Calculated properties

compound & symmetry & system & theory & surface energy per unit area [J m⁻²] \\
\hline
HfZr15O32 & I-42m & (112) surface & DFT-r2SCAN & 1.28 \\
Nb3Mo & Pm-3n & (100) surface & DFT-r2SCAN & 2.49 \\